Task: estimate the r2SCAN meta-GGA result for ZnThWO6 [P-1].
Answer: ΔE_f -2.75 eV atom⁻¹

Q: What does r2SCAN+rVV10 give for BePRb [P21/m]?
A: The ΔE_f is -0.55 eV atom⁻¹.

Task: estimate the GGA-PBE result for AsCoGeO6 [P42nm] (no spin).
Answer: ΔE_f -1.22 eV atom⁻¹

Q: What does GGA-PBE give for AlLa3 [Pnma]?
A: The ΔE_f is -0.13 eV atom⁻¹.